Simulation summary

With harmonic transition-state theory on rev-vdW-DF2, we obtain for the reaction Al(acac)* → Al* + acac* on Rh(100) (acac: acetylacetonate) (remark: this method missed its lab check on barriers; DFT didn't follow the whole path) a log10 of the forward rate coefficient in s⁻¹ at 200 °C of 1.6, a log10 of the forward rate coefficient in s⁻¹ at 300 °C of 3.7, a log10 of the forward rate coefficient in s⁻¹ at 400 °C of 5.1 and a log10 of the reverse rate constant in s⁻¹ at 300 °C, per site at unit coverages of 8.5.